Crystal & Symmetry & Functional & Heat of formation [eV per atom] \\
\hline
AuCa$_6$N$_3$Br$_2$ & P$\bar{3}$m1 & r²SCAN & -1.39 \\
hexagonal Zr$_2$Ti$_3$Ir & P6$_3$/mmc, hexagonal & r²SCAN & -0.46 \\
tetragonal ZrNiBN & P4/nmm, tetragonal & r²SCAN & -1.13 \\
cubic TlPuO$_3$ & Fd-3m, cubic & r2SCAN+U & -2.34 \\
triclinic CrV(PO$_4$)$_2$ & P1, triclinic & r2SCAN+U & -2.46 \\
monoclinic Fe$_5$Ni$_5$Cu$_2$ & C2/m, monoclinic & r²SCAN & -0.02 \\
monoclinic lead zirconate & P2$_1$/c, monoclinic & r²SCAN & -2.68 \\
tetragonal Nb$_2$Pd$_9$In & P4/mmm, tetragonal & r²SCAN & -0.44 \\
RbCaRuCl6 & P312 & r2SCAN+rVV10 & -1.78 \\
monoclinic MgMn$_2$V$_4$O$_{12}$ & C2, monoclinic & r2SCAN+U & -2.38 \\
rhombohedral TlCu$_3$Te$_3$ & R-3, rhombohedral & r2SCAN+rVV10 & -0.11 \\
monoclinic La$_6$As$_2$N & P2$_1$/c, monoclinic & r2SCAN+rVV10 & -1.12 \\